{"formula": "monoclinic (P21/c) HfO2 with Zn on 9.38% of the cation sites and compensating vacancies on 4.69% of the O sites", "case": "stress-free, one quasi-random Hf29Zn3O61 cell", "xc": "HSE06", "remark": "not checked against measurements", "mean optical dielectric constant": 4.16}
{"formula": "free pair of neutral aluminum and cobalt atoms", "case": "lowest electronic state found, the interaction energy over the bare nuclei's repulsion", "xc": "scalar-relativistic r2SCAN", "remark": "not checked against measurements; r2SCAN's free Co atom has a configuration that isn't the lowest in CCSD(T)", "screening function φ(1.4 Å)": 0.00203, "screening function φ(1.5 Å)": 0.00116, "screening function φ(1.6 Å)": 0.000526, "screening function φ(1.8 Å)": -0.000263, "screening function φ(2 Å)": -0.000646}